Formula	Case	Method	Remark	Result
HF adsorbed on amorphous SiO$_{2}$ (F: 4.1 nm⁻²)	coverage 0.69 × 10¹⁴ cm⁻², molecular state	ωB97M-V//r2SCAN+rVV10	not checked against measurements; one small patch, and a learned potential made the glass; the surface is metastable, as it has a lower form	adsorption energy (negative if bound) -0.36 eV
HBr on an amorphous Si$_{2}$N$_{2}$O substrate functionalized with NH$_{2}$ (1.7/nm²), OH (3.4/nm²) and NH (3.4/nm²)	coverage 0.85 × 10¹⁴ cm⁻², molecular state	RPBE-D3//r2SCAN+rVV10	not checked against measurements; one small patch, and a learned potential made the glass; the surface is metastable, as it has a lower form; at best metastable, as a reacted form is lower in r2SCAN+rVV10	adsorption energy (negative if bound) -0.45 eV
GeH$_{4}$ precursor or reactant on a fluorinated α-Al$_{2}$O$_{3}$(0001) surface with 15.3 bridging fluorine atoms per nm²	coverage 0.73 × 10¹⁴ cm⁻², molecular state	HSE06-D3//r2SCAN+rVV10	not checked against measurements	adsorption energy (negative if bound) -0.24 eV
CH3CH2CHCH2 adsorbed on Ru(0001)	-	rev-vdW-DF2	this method missed its lab check	adsorption energy E$_{ads}$ (negative = bound) -1.59 eV; E$_{f}$ (vs. CH$_{4}$(g), H$_{2}$(g)) 1.88 eV
Ti(NMe2)4 adsorbed on bare β-Ga2O3(010)	coverage 0.73 per nm², intact	ωB97M-V//r2SCAN+rVV10	not checked against measurements; partly dissociated, with a bond stretched by over 18%; the surface is metastable, as it has a lower form; a bond of the surface opens	adsorption energy (negative if bound) -5.08 eV
SiI$_{4}$ on Si-terminated NiSi$_{2}$(111)	-	rev-vdW-DF2	this method missed its lab check; an adsorbate has partly split	adsorption energy E$_{ads}$ (negative = bound) -0.94 eV; formation energy E$_{f}$ with respect to gaseous HI, SiH$_{4}$ and H$_{2}$ -3.60 eV
aniline adsorbed on bare monoclinic HfO2(001)	coverage 0.95 × 10¹⁴ cm⁻², molecular state	RPA+rSE@PBEsol//r2SCAN+rVV10	not checked against measurements; the surface is metastable, as it has a lower form	adsorption energy (negative if bound) -1.69 eV
Mo(NMe2)4 adsorbed on bare Co(0001)	coverage 0.68 × 10¹⁴ cm⁻², molecular state	vdW-DF2	the same calculation in r2SCAN+rVV10 missed its lab check	adsorption energy (negative if bound) -1.20 eV
CO adsorbed on bare NiAl(110)	coverage 1.08 per nm², intact	RPBE	the same calculation in r2SCAN+rVV10 missed its lab check	adsorption energy (negative if bound) -0.96 eV
Ni(111) with adsorbed SiF$_{4}$ and no other surface species or termination layer	coverage 1.20 × 10¹⁴ cm⁻², molecular state	r2SCAN+rVV10	this method missed its lab check	adsorption energy (negative if bound) -0.32 eV
RhCl(CO)$_{2}$ on Rh(111) with 9.9 preadsorbed O atoms per nm²	surface cell area 1.01 nm²	rev-vdW-DF2	this method missed its lab check on clean surfaces; the layer rearranges into a higher form than its reference, and a lower one may exist; the search may have missed a lower arrangement of the layer	adsorption energy E$_{ads}$ (negative = bound) -1.95 eV; coverage-induced change in adsorption energy from the clean surface (positive if weaker) 1.63 eV
PhEt adsorbed on Mo(321)	PhEt: ethylbenzene	r2SCAN+rVV10//rev-vdW-DF2	the same calculation in rev-vdW-DF2 missed its lab check	adsorption energy E$_{ads}$ (negative = bound) -3.01 eV; E$_{f}$ (vs. CH$_{4}$(g), H$_{2}$(g)) 5.57 eV
RuO3 adsorbed on Al-terminated RuAl(100)	-	r2SCAN+rVV10//rev-vdW-DF2	the same calculation in rev-vdW-DF2 missed its lab check	adsorption energy E$_{ads}$ (negative = bound) -6.90 eV; formation energy relative to Ru(s), H$_{2}$O(g) and H$_{2}$(g) -0.19 eV
atomic Cl adsorbed on bare θ-TaN(0001), ending in Ta	coverage 1.12 per nm²	RPA@PBEsol//r2SCAN+rVV10	not checked against measurements; the surface is metastable, as it has a lower form	adsorption energy (negative if bound) -4.71 eV
EtI adsorbed on Si(100)-(2×1), with one H on each dimer atom	coverage 0.85 per nm², intact	r2SCAN+rVV10	not checked against measurements	adsorption energy (negative if bound) -0.30 eV
H$_{2}$O on clean anatase TiO$_{2}$(101)	coverage 0.86 × 10¹⁴ cm⁻², molecular state	r2SCAN+rVV10	-	adsorption energy (negative if bound) -1.04 eV
MoF6 adsorbed on β-Si3N4(0001) with 6.0 NH2 and 6.0 NH per nm²	coverage 0.67 per nm², intact	RPBE-D3//r2SCAN+rVV10	not checked against measurements; the gap nearly closes, so it's sensitive to the cell and method; at best metastable, as a reacted form is lower in r2SCAN+rVV10	adsorption energy (negative if bound) -0.72 eV
CF3COOH adsorbed on 4H-SiC(0001), with one OH on each top Si atom	coverage 1.02 per nm², intact	r2SCAN+rVV10	not checked against measurements; an idealized termination	adsorption energy (negative if bound) -0.72 eV
CCl4 adsorbed on bare Cu(111)	coverage 1.14 per nm², intact	rev-vdW-DF2	the same calculation in r2SCAN+rVV10 missed its lab check; at best metastable, as a reacted form is lower in r2SCAN+rVV10	adsorption energy (negative if bound) -0.40 eV
BCl$_{3}$ on hydroxylated wz-ZnO(10$\bar{1}$0) (3.0 terminal OH, 3.0 bridging OH, 3.0 H$_{2}$O per nm²)	coverage 0.75 × 10¹⁴ cm⁻², molecular state	RPBE-D3//r2SCAN+rVV10	not checked against measurements; at best metastable, as a reacted form is lower in r2SCAN+rVV10; a bond of the surface opens	adsorption energy (negative if bound) -1.56 eV
atomic H adsorbed on GaAs(100)-(2×2), ending in As dimers with one H each	surface concentration 0.78E14 cm-2	HSE06-D3//r2SCAN+rVV10	not checked against measurements; at best metastable, as a reacted form is lower in r2SCAN+rVV10; a bond of the surface opens	adsorption energy (negative if bound) -1.51 eV; E$_{ads}$ (vs. ½ H$_{2}$) 0.76 eV
atomic Cl adsorbed on Al-terminated θ-CuAl2(001)	-	r2SCAN+rVV10//rev-vdW-DF2	the same calculation in rev-vdW-DF2 missed its lab check	adsorption energy E$_{ads}$ (negative = bound) -3.91 eV; E$_{f}$ (vs. HCl(g), H$_{2}$(g)) -1.64 eV
SiHCl$_{3}$ adsorbate on Si-terminated CoSi$_{2}$(111) bearing 9.0 Cl atoms nm⁻²	surface cell area 1.12 nm²	rev-vdW-DF2	this method missed its lab check on clean surfaces; the surface itself rearranges; may include a further rebuilding of the surface	adsorption energy E$_{ads}$ (negative = bound) -0.29 eV; coverage-induced change in adsorption energy from the clean surface (positive if weaker) 0.10 eV
TaCl$_{5}$ adsorption on clean Ia-3 Y$_{2}$O$_{3}$(111)	coverage 0.52 × 10¹⁴ cm⁻², molecular state	RPBE-D3//r2SCAN+rVV10	not checked against measurements	adsorption energy (negative if bound) -3.52 eV